At the LDA level, the (100) face of Sc4O3Se2S (C2) (13.2 Å thick film) (remark: doubtful: the cells may differ in a second way, such as a distortion that only some of them made, so their differences needn't come from the stated change) shows an ionization potential of 5.30 eV.